First-principles data

With PBEsol ΔSCF on r²SCAN+rVV10 geometries, we obtain for a surface Zn atom (bonded to 3 S, and to O of the adsorbate; 0.3 Å below the adsorbate-free surface's top heavy atom) beside intact adsorbed EtOH on bare zinc-blende ZnS(110) (surface coverage 0.82 nm⁻²) (remark: its lab check passed, but had no case like this; its calibration, in a metal, may not carry over) a core-level Zn 2p3/2 binding energy (from the vacuum level of the adsorbate-free surface, calibrated to one measured line) of 1027.03 eV.

Calculations on a surface Zn atom (bonded to 3 O, and to O of the adsorbate; 1.3 Å below the adsorbate-free surface's top heavy atom) beside intact adsorbed CO on hydroxylated (0001) surface of wurtzite ZnO with 5.6 bridging OH groups per nm² (surface coverage 0.92 nm⁻²) with PBEsol ΔSCF on r²SCAN+rVV10 geometries (remark: the slab has an unscreened polarization field; the slab's own field lowers the top's lines by roughly 0.2 eV against the substrate's; its calibration, in a metal, may not carry over; a bond of the surface opens) yield a core-level Zn 2p3/2 binding energy (from the vacuum level of the adsorbate-free surface, calibrated to one measured line) of 1024.49 eV.

Calculations on a Zn atom (in C2H5Zn; bonded to C, and to 2 S of the surface) of the adsorbed product of the step S-H* + ZnEt2 → S-ZnEt* + C2H6 on Ge(100)-(2×1), with one SH and one H on each dimer, and every SH on the same side of the row (coverage 0.78 per nm²) with PBEsol ΔSCF on r²SCAN+rVV10 geometries (remark: its lab check passed, but had no case like this; its calibration, in a metal, may not carry over; the product may have lower forms) yield a core-level Zn 2p3/2 binding energy (from the vacuum level of the adsorbate-free surface, calibrated to one measured line) of 1026.80 eV.

Calculations on a Zn atom (bonded to 2 C, and to O and Hf of the surface) of intact adsorbed ZnMe2 on monoclinic HfO2(-111) hydroxylated to 2.3 bridged and 2.3 terminal OH groups/nm² (surface coverage 0.76 nm⁻²) with r²SCAN ΔSCF on r²SCAN+rVV10 geometries (remark: its lab check passed, but had no case like this; its calibration, in a metal, may not carry over) yield a core-level Zn 2p3/2 binding energy (from the vacuum level of the adsorbate-free surface, calibrated to one measured line) of 1026.79 eV.

Calculations on a Zn atom (in C2H5Zn; bonded to C, and to 3 O of the surface) of the adsorbed product of the step O-H* + ZnEt2 → O-ZnEt* + C2H6 on GaN(0001) with three OH and one H2O per four outermost Ga atoms, one on each (surface coverage 0.95 nm⁻²) with HSE06 ΔSCF on r²SCAN+rVV10 geometries (remark: its lab check passed, but had no case like this; the slab has an unscreened polarization field; the surface is metastable, as it has a lower form; the slab's own field lowers the top's lines by roughly 0.2 eV against the substrate's; its calibration, in a metal, may not carry over; the product may have lower forms) yield a core-level Zn 2p3/2 binding energy (from the vacuum level of the adsorbate-free surface, calibrated to one measured line) of 1026.02 eV.